First-principles data

* CuC₂N₃ (Cmcm), Fe at the Cu position (FeCu), site fraction 1/6: LDA calculated maximum bandgap in the neighbourhood of the Fermi energy 0.863 eV, calculated ε(lowest unoccupied) − ε(highest occupied) 0.193 eV
* HgCd₂Se₂Te(010) (Cm), 8.8 Å slab: r²SCAN electron affinity (EA) 4.27 eV